DFT results

DD-PBE0 on HSE06 geometries predicts that a nearest-neighbor Sc_Hf–Nb_Hf pair in monoclinic HfO₂ (charge -1, spin 1/2, about C1 symmetry, nucleus: Sc with 7 O at 2.06 to 2.31 Å, part of the defect, 3.85 Å from the atom with the most spin) has an atomic spin population (Voronoi partitioning) of 0.004 electrons.
PBEsol on HSE06 geometries gives a nearest-neighbor Si_C–F_C pair in 4H-CSi (4H polytype, charge 0, spin 1/2, on the quasi-cubic site of C and the quasi-cubic site of C, about C1 symmetry, nucleus: Si with 3 C at 1.86 to 1.88 Å, with the most spin) an atomic spin population (Voronoi partitioning) of 0.338 electrons.